DFT results

formula & symmetry & case & functional & result \\
\hline
rock-salt TaC & Fm-3m & Ge substituting for C, 1 in 27 & r²SCAN+D3(BJ)-ATM & electronic density of states near the Fermi level (within about 0.4 eV) 0.301 states/eV per atom \\
AsCo3O8 & R-3m & substitutional Bi on the As site, site fraction 1/4 & r²SCAN & electronic density of states near the Fermi level (within about 0.4 eV) 0.449 states/eV per atom; degree of spin polarisation around EF -78.66 %; net magnetic moment of the simulation cell (spin only) 8 μB; largest single-site spin moment (m_max) 0.516 μB \\